Simulation summary

When the O atom (of those within 4 Å) whose 1s level changes most at an O vacancy (charge 0) in a-In–Ga–Zn–O with cation ratio In:Ga:Zn = 1:3:2 is calculated with r2SCAN with half a core hole (remark: such values missed their lab check; a learned potential made the glass; some sites include a lasting rearrangement of the glass), the mean O K-edge absorption onset over the 4 sites bonded to 1 In, 2 Ga and 1 Zn (cross-section threshold 0.25 Mb, 1 eV broadening, calibrated to the measured ZnO peak) is 531.99 eV, the mean O K-edge absorption onset over the 3 sites bonded to 1 In, 1 Ga and 1 Zn (cross-section threshold 0.25 Mb, 1 eV broadening, calibrated to the measured ZnO peak) is 531.97 eV, the spectral center of mass of the oxygen K-edge XAS within 528–548 eV, after 1 eV broadening and alignment to the measured ZnO peak, mean over 32 sites is 539.00 eV, the lowest of 32 site-resolved oxygen K-edge absorption centroids (taken from 528 to 548 eV, spectra broadened by 1 eV and calibrated to the experimental ZnO peak) is 538.56 eV and the O K-edge absorption centroid (528–548 eV, 1 eV broadening, calibrated to the measured ZnO peak, maximum over 32 sites) is 539.47 eV.
We ran rev-vdW-DF2 on subsurface sulfur occupying an interstitial position in Sc-terminated ScSi(010) (a, b, c with c < a < b, 1.7 atoms of S per nm², most favourable site 2.15–4.3 Å beneath the surface) (remark: metastable, as a structure with a displaced host atom lies over 1 eV lower) and found that its lowest of three vibrational eigenfrequencies with only the S atom free to move is 286 1/cm, its S vibrational frequency (second highest of three modes, frozen lattice) is 311 1/cm and its highest of the three S normal-mode frequencies in a rigid host is 381 1/cm.
We ran HSE06 ΔSCF on r2SCAN geometries on tin at the gallium position paired with zinc at the gallium position (Sn_Ga–Zn_Ga) in gallium arsenide (charge 0, atom: As with 2 Ga at 2.44 Å, 1 Zn at 2.45 Å and 1 Sn at 2.58 Å, 2.5 Å from the defect) (remark: such values missed their lab check; one k-point can split like atoms by about 0.3 eV) and found that its As 3d binding energy shift with respect to the pristine bulk is -0.01 eV.
When an O atom (bonded to 3 Al at 1.75 to 1.85 Å; 3.1 Å from the defect's centre; 1.9 Å into the amorphous Al2O3 from the interface) at an As dangling bond (backed by two Ga and one As) (charge -1; 0.7 Å into the GaAs from the interface) in a stack of As-terminated GaAs(001) capped with Al2O3 is calculated with r2SCAN ΔSCF on HSE06 geometries (remark: atoms' shifts narrowly missed their lab check; one small model of the interface), the XPS binding-energy shift of O 1s from the same atom's defect-free value is -0.76 eV.
We ran PBE0-D3(BJ)//ωB97X-D3(BJ) on the gas-phase dissociative ionization e⁻ + PdF(acac) → Pd(acac) + F⁺ + 2 e⁻ (acac: acetylacetonato) (remark: not checked against measurements) and found that its thermodynamic threshold energy at 0 K is 20.89 eV.
We ran PBEsol ΔSCF on HSE06 geometries on a Si atom (bonded to 3 C at 1.86 to 1.97 Å; 1.9 Å from the defect's centre; 6.4 Å into the 4H-SiC from the interface at the C face (000-1) of 4H-SiC) at a C vacancy (charge 0; 6.4 Å into the 4H-SiC from the interface at the Si face (0001) of 4H-SiC) in a stack of SiO2 on the {0001} faces of 4H-SiC (remark: atoms' shifts narrowly missed their lab check; one small model of the interface; the frozen core made Si's shifts 12% too large in test molecules) and found that its XPS binding-energy shift of Si 2p from the same atom's defect-free value is -0.42 eV, its initial-state contribution to the Si 2p core-level shift relative to the same atom without the defect is 0.08 eV and its final-state component of the Si 2p CLS vs. the same atom in the defect-free cell is -0.50 eV.
We ran r2SCAN ΔSCF on C on Ge's site next to S on Ge's site in diamond-cubic Ge (Fd-3m) (at the measured lattice, charge 0, atom: Ge with 1 C at 1.94 Å and 3 Ge at 2.46 to 2.51 Å, 1.9 Å from the defect) (remark: such values missed their lab check; one k-point can split like atoms by about 0.3 eV) and found that its Ge 2p binding energy shift with respect to the pristine bulk is 0.01 eV, its initial-state contribution to the Ge 2p core-level shift relative to the perfect crystal is -0.07 eV and its final-state term of the Ge 2p CLS (referenced to the defect-free bulk) is 0.08 eV.
We ran r2SCAN+rVV10 on Te-site-doped 2H-MoTe2 (P63/mmc) with an atomic ratio Br/(Te + Br) of 2.08% (5.4×10²⁰ cm⁻³) (bulk layered crystal, periodic array of neutral dopants, at the undoped r2SCAN+rVV10 lattice, site symmetry m) (remark: not checked against measurements; another form is close in energy, and other methods may prefer it) and found that its mean Δa/a0 (free cell) is -0.016 %, its eigenstrain along the c axis is -0.096 %, its in-plane lattice strain (⊥ c) on relaxing the cell is 0.024 %, its doping-induced linear strain coefficient β (ε = βN) is -0.30 Å3 and its calculated Eg(strained) − Eg(unstrained) for the dopant-induced lattice strain alone is -0.006 eV.
We ran HSE06 band edges on the r2SCAN+rVV10 line-up on a shorted metal-ferroelectric-metal structure of Pca2_1 ZrO2(001) with Mo(110) as top and bottom electrodes (8 cation planes thick, bcc Mo strained to fit the film, abrupt single-domain model, polarization counted from cubic fluorite, with 1/2 H added for each outermost cation at its top interface, polarized away from the top interface) (remark: this method missed its lab check) and found that its electron injection barrier at the electrode from which the polarization points away is 1.97 eV, its n-type SBH (polarization into the interface) is 1.81 eV, its hole injection barrier at the electrode from which the polarization points away is 3.58 eV and its Φp (P pointing toward the interface) is 3.74 eV.
We ran DD-PBE0 on HSE06 geometries on iron at the boron position (Fe_B) in c-boron nitride (charge -1, spin 2, about D2d symmetry, nucleus: Fe with 4 N at 1.84 Å, part of the defect and with the most spin) and found that its site spin magnetisation (Voronoi-cell integration) is 3.323 electrons.
When a free-standing [0001] nanowire (d = 1.06 nm) of intermetallic Ni2Al3 (#164) (longitudinal transport at 300 K, one 32-atom Al19Ni13 unit per period) is calculated with r2SCAN (remark: not checked against measurements), the ballistic conductance at E − EF = -0.2 eV is 7.37 G₀, the ballistic conductance at E − EF = -0.1 eV is 6.98 G₀, the ballistic conductance at E − EF = +0.1 eV is 7.94 G₀ and the ballistic conductance at E − EF = +0.2 eV is 6.62 G₀.
We ran transition-state theory on ωB97M-V//r2SCAN+rVV10 on the reaction Zn(C2H5)2(g) → ZnC2H5* + C2H5* (dissociative adsorption; ZnC2H5 goes to the As atom and C2H5 to the In atom) at two bonded surface atoms (bare In and bare As) on adsorbate-free InAs(110) (periodic surface cell, 1.57 nm²) (remark: r2SCAN+rVV10 missed its lab check on barriers) and found that its base-10 logarithm of the rate constant (s⁻¹) at 400 °C, with the adsorbed state as the initial state is 9.2, its base-10 logarithm of the rate constant (s⁻¹) at 550 °C, with the adsorbed state as the initial state is 9.8 and its base-10 logarithm of the rate constant (s⁻¹) at 700 °C, with the adsorbed state as the initial state is 10.1.